DFT results

PdNi5 in #189 (cell parameters taken from MnNi5) was studied in PET-OMat-S (machine-learned potential), where its elastic constant C44 equals 58.94 GPa, its Poisson's ratio (Hill average) equals 0.355, its longitudinal speed of sound in a polycrystal equals 5.844 km/s, its transverse speed of sound in a polycrystal equals 2.770 km/s and its elastic Debye temperature equals 415.9 K.

Within SevenNet-l3i5 (machine-learned potential), Ta2Zn2C in #166 (cell parameters taken from Ta2Au2C) is found to have an elastic constant C44 of 14.62 GPa, a Poisson's ratio (Hill average) of 0.350, a longitudinal speed of sound in a polycrystal of 3.403 km/s, a transverse speed of sound in a polycrystal of 1.635 km/s and an elastic Debye temperature of 218.1 K.